Calculated properties

We ran DFT (r2SCAN) on NaCaLuF6 [P3, trigonal] and found that its shear modulus μ is 51 GPa and its elastic modulus is 129 GPa.